First-principles data

PBE0 predicts that Pb8Ge7SiF48 (P-1) has a volume of 16 Å³ per atom.
r2SCAN+rVV10 predicts that the NaSn3Te4(130) surface (Cmmm) has a surface energy of 0.4 J/m².
Experiment gives Bi2CuO4 (P4/ncc) a density of 8.64 g/cm³ (kusachiite, X-ray density). r2SCAN+U gives kusachiite (copper bismuthate) a density of 8.57 g/cm³ and an energy above competing phases of -29 meV/atom.
the study of a defect (r2SCAN, against HSE06's band edges) predicts that an interstitial chlorine atom (Cl_i) in skutterudite cobalt triarsenide has a defect's formation energy in mid-gap, under the growth that favours it of 0.05 eV and an interstitial's formation energy in mid-gap, from its element of -1.15 eV.
DFT-r2SCAN predicts that the Mn2Co21B6(111) surface (Fm-3m) has a surface energy of 2.4 J/m².
DFT-r2SCAN predicts that the Ga4SiC4(10-11) surface (P63mc) (remark: may be polar) has a surface energy of 1.7 J/m².
DFT-r2SCAN gives the Ti4NbTe8(11-1) surface (C2/m) an adsorption energy of Cl by r2SCAN of -1.146 eV.
r2SCAN+U predicts that the Ba2VO4(001) surface (I4/mmm) has an adsorption energy of H on an anion of -0.06 eV.
r2SCAN+rVV10 gives the KBaTa2O6(211) surface (Fm-3m) a work function of 2.6 eV.
DFT-r2SCAN gives the (0001) surface of Ta7Ni6 (R-3m) (no spin) a surface energy of 2.6 J/m².
r2SCAN+rVV10 predicts that Cu2HgSnTe3Se (Cm) has a magnetic moment of 0.0 μB per atom.
DFT-r2SCAN gives Ge2IrSi21O48 (C2) (remark: the magnetic order is undecided) a largest atomic moment of 0.39 μB, a magnetisation of 0.01 T and a lead of parallel spins over the best other order of 0.0 meV per magnetic atom.